First-principles data

compound, space group, system, measured, method, theoretical band gap [eV]
CaGe3Br8, "R-3m, #166", -, -, HSE06, 3.0
LuBiSe3, Pnma, -, -, HSE06, 1.9
SrPbHf2O6, R3, -, -, HSE06, 4.4
bismuth tin telluride Bi2SnTe4, "R-3m, #166", -, -, HSE06 with spin-orbit coupling, 0.0
thallium lutetium mercury selenide TlLuHgSe3, "Cmcm, #63", -, -, rev-vdW-DF2, 1.3
Zr2NbMoCl2, P4mm, -, -, rev-vdW-DF2, 0.0
francium magnesium tin telluride Fr2MgSnTe4, "I-42m, #121", -, -, HSE06, 1.8
sodium manganese chromium oxide NaMnCrO4, "Pnma, #62", -, -, r²SCAN+U, 0.6
calcium ferrite-type CaAl2O4, Pnma, -, -, HSE06, 6.8
Fr4Sb2S5, "Cm, #8", -, -, r²SCAN+rVV10, 2.1
sodium copper selenide NaCuSe, "P4/nmm, #129", -, -, r²SCANh, 1.2
LaAsTe, Pnma, -, -, r²SCAN+rVV10, 0.0
LiAlF4 (lithium tetrafluoroaluminate), "Cccm, #66", -, -, HSE06, 9.8
thallium tantalum fluoride TlTaF6, "Fm-3m, #225", -, -, HSE06, 6.3
ferroelectric lithium niobate, -, -, "optical gap = 3.72 eV (single crystal, undoped)", HSE06, 5.1
TlAgSnTe4, I-4, -, -, HSE06, 0.6
CsLiCl2, P4/mmm, -, -, r²SCAN, 3.8
TiRa4Si3O12, "Pm, #6", -, -, HSE06, 5.7
rubidium protactinium fluoride RbPaF6, "Fm-3m, #225", -, -, DD-r²SCANH with spin-orbit coupling, 12.3
Bi2O2S (bismuth oxysulfide), "Pnnm, #58", -, -, HSE06, 1.6
LiScPb intermetallic, "F-43m, #216", start: HSE06, -, GW (G₀W₀@HSE06), 1.1
cubic scandium nitride, -, -, band gap = 0.9 eV, HSE06, 0.9
Ba2SbCl, Pnma, -, -, r²SCAN+rVV10, 1.3
europium gold germanide EuAuGe, "P63/mmc, #194", -, -, r²SCAN, 0.0